Calculations on an Al_Sn center in Mg6O8Sn in Fm-3m, #225 (in the growth that favours it most) with r2SCAN with HSE06 band edges (remark: further charges may be stable; The perfect crystal gains by a distortion that a defect or a carrier set off in another calculation, so it is probably unstable at 0 K, and these numbers are for the undistorted form) yield a ΔEf(q = 0) with the Fermi energy at the VBM of 0.75 eV.

With r2SCAN with HSE06 band edges, we obtain for an In_i center in brownmillerite Ba2In2O5 (in the growth that favours it most) (remark: further charges may be stable) a ΔEf(q = +3) with the Fermi energy at the VBM of -2.74 eV and a ΔEf(q = +1) with the Fermi energy at the VBM of 0.67 eV.

With r2SCAN with HSE06 band edges, we obtain for substitutional Tb on the Ge site in alpha-quartz GeO2 (at the chemical potential limit most favorable to the defect) (remark: further charges may be stable) a ΔEf(q = +3) with the Fermi energy at the VBM of 0.27 eV, a ΔEf(q = +2) with the Fermi energy at the VBM of 1.25 eV, a ΔEf(q = +1) with the Fermi energy at the VBM of 2.59 eV, a ΔEf(q = 0) with the Fermi energy at the VBM of 3.83 eV and a ΔEf(q = -1) with the Fermi energy at the VBM of 6.18 eV.

With r2SCAN with HSE06 band edges, we obtain for interstitial Sc in ScVO2(SeO3)2 in P21/c (in the growth that favours it most) (remark: further charges may be stable) a ΔEf(q = +2) with the Fermi energy at the VBM of -0.28 eV.

With r2SCAN with HSE06 band edges, we obtain for a La_Ba center in Ag2BaO2 in I41/amd, #141 (in equilibrium with the phases into which the crystal would decompose) (remark: further charges may be stable) a ΔEf(q = +1) with the Fermi energy at the VBM of -0.36 eV.

Calculations on a Cl_O center in Ruddlesden-Popper Ba2O4Zr (site 4e at 0 0 0.16, in the growth that favours it most) with r2SCAN with HSE06 band edges (remark: further charges may be stable) yield a ΔEf(q = 0) with the Fermi energy at the VBM of 2.04 eV.

With r2SCAN with HSE06 band edges, we obtain for a Cl_O center in Ba5O6Sr in C2/m, #12 (site 8j at 0.24 0.34 0.74, in the growth that favours it most) (remark: further charges may be stable) a ΔEf(q = +1) with the Fermi energy at the VBM of -2.34 eV and a ΔEf(q = 0) with the Fermi energy at the VBM of 1.13 eV.

With r2SCAN with HSE06 band edges, we obtain for Cl on O's site in CdZn4O5 in I-4m2 (site 4f at 0 0.5 0.06, in the growth that favours it most) (remark: further charges may be stable) a ΔEf(q = +1) with the Fermi energy at the VBM of -1.20 eV and a ΔEf(q = 0) with the Fermi energy at the VBM of 0.67 eV.

Calculations on Mn on In's site in YInO3 in P63cm (in the growth that favours it most) with r2SCAN with HSE06 band edges (remark: further charges may be stable) yield a ΔEf(q = +1) with the Fermi energy at the VBM of -1.27 eV and a ΔEf(q = 0) with the Fermi energy at the VBM of 0.16 eV.

With r2SCAN with HSE06 band edges, we obtain for a F_Se center in NOSe2Tb3 in C2/m, #12 (site 4i at 0.21 0 0.15, in the growth that favours it most) (remark: further charges may be stable) a ΔEf(q = +1) with the Fermi energy at the VBM of -1.31 eV.

Calculations on a Sc_i center in BiO4Sc in Cmmm, #65 (in equilibrium with the phases into which the crystal would decompose) with r2SCAN with HSE06 band edges yield a ΔEf(q = +3) with the Fermi energy at the VBM of -1.39 eV.

With r2SCAN+rVV10 with HSE06 band edges, we obtain for a Mo_V center in alpha-O5V2 (in the growth that favours it most) (remark: further charges may be stable) a ΔEf(q = +1) with the Fermi energy at the VBM of -2.27 eV and a ΔEf(q = 0) with the Fermi energy at the VBM of 0.45 eV.